1. Ba4SrGaAl5 (P-6m2), neutral Ga vacancy defect (Vac_Ga), 44 atoms per supercell, pure elements as reference: DFT (PBEsol) formation energy 0.72 eV
2. LiOsCl6 (C2/m), neutral H at an interstitial site (H_i), 32 atoms per supercell, pure elements as reference: rVV10 formation energy -0.18 eV
3. K2YScTe4 (P2/m), neutral K vacancy defect (Vac_K) (site 2 of 2), 32 atoms per supercell, pure elements as reference: DFT-LDA (remark: doubtful: it includes the strain energy of another functional's geometry) formation energy 2.70 eV
4. ZrFeGa5 (P4/mmm), neutral Ga vacancy defect (Vac_Ga) (12-fold site), 28 atoms per supercell, pure elements as reference: r2SCAN+rVV10 formation energy 0.97 eV
5. La2Pd3IrSn4 (P-4m2), neutral Sn vacancy defect (Vac_Sn) (site 1 of 3), 30 atoms per supercell, pure elements as reference: rev-vdW-DF2 (remark: doubtful: it includes the strain energy of another functional's geometry) formation energy 0.82 eV
6. GdNi2O4 (I41/a), neutral O self-interstitial (O_i), 28 atoms per supercell, pure elements as reference: hybrid DFT (HSE06) (remark: doubtful: it includes the strain energy of another functional's geometry) formation energy 2.30 eV
7. LaRh2P2 (P3221), neutral La self-interstitial (La_i), 30 atoms per supercell, pure elements as reference: PET-MAD-S 1.6 (machine-learned potential) formation energy 3.23 eV
8. Ni7B3 (P63mc), neutral B-on-Ni antisite (site 2 of 3), 40-atom cell, Ni-rich: DFT (r2SCAN) formation energy 2.85 eV
9. Na10SrSn12 (I-43m), neutral Na vacancy (16-fold site), 46-atom cell, from the pure elements: DFT (r2SCAN) formation energy 1.85 eV
10. W2Mo2GeSi7 (P4mm), neutral Ge vacancy defect (Vac_Ge), 48 atoms per supercell, pure elements as reference: SOGGA (remark: doubtful: it includes the strain energy of another functional's geometry) formation energy 2.56 eV
11. Ba2RhIr3Sn4 (P-4m2), neutral antisite Rh on the Sn sublattice (Rh_Sn) (site 1 of 3), 30 atoms per supercell, pure elements as reference: DFT (PBEsol) formation energy 1.60 eV
12. Mg2Rh4SnGe (P4/mmm), neutral antisite Mg on the Sn sublattice (Mg_Sn), 32 atoms per supercell, pure elements as reference: BEEF-vdW (remark: doubtful: it includes the strain energy of another functional's geometry) formation energy -0.69 eV
13. Mg3Ga2GeO8 (Cm), neutral O vacancy defect (Vac_O) (site 4 of 8), 28 atoms per supercell, pure elements as reference: DFT (PBEsol) formation energy 5.60 eV
14. PdNb2Se6 (C2/m), neutral Se vacancy defect (Vac_Se) (site 2 of 3), 27 atoms per supercell, pure elements as reference: DFT-LDA (remark: doubtful: it includes the strain energy of another functional's geometry) formation energy 2.40 eV
15. PtCu3 (C2/m), neutral Cu vacancy (site 3 of 3), 32-atom cell, Cu-rich: r2SCAN+D3(BJ)-ATM (remark: doubtful: it includes the strain energy of another functional's geometry) formation energy 1.47 eV
16. Ge3Si2 (I-4m2), neutral Ge vacancy (site 4 of 4), 30-atom cell, Ge-rich: DFT (PBEsol) formation energy 3.41 eV